Computed values

## cubic ReO3, under an applied pressure of 6 GPa
r²SCAN results
remark: without LO-TO splitting
highest Γ-point phonon frequency: 750 cm^-1

## CsNaOsO4 [I-4]
r²SCAN results
remark: without LO-TO splitting
highest Γ-point phonon frequency: 899 cm^-1

## HfSe3 [#11]
rVV10 results
remark: doubtful: the smearing may have much effect on the result; without LO-TO splitting
highest Γ-point phonon frequency: 259 cm^-1
measured: highest zone-centre phonon 296 cm⁻¹ (298 K, Ag mode, Raman)

## LiPtGa [#194]
PET-OMat-S (machine-learned potential) results
remark: without LO-TO splitting
highest Γ-point phonon frequency: 435 cm^-1

## CsCdP [#129]
r²SCAN results
remark: without LO-TO splitting
highest Γ-point phonon frequency: 244 cm^-1

## Pb4Sb2O [#139]
r²SCAN results
remark: without LO-TO splitting
highest Γ-point phonon frequency: 118 cm^-1

## BaSrPd2Zn2 [#164]
HSE06 results
remark: without LO-TO splitting
highest Γ-point phonon frequency: 167 cm^-1

## Li4SnSiS6 [#8]
r²SCAN results
remark: without LO-TO splitting
highest Γ-point phonon frequency: 581 cm^-1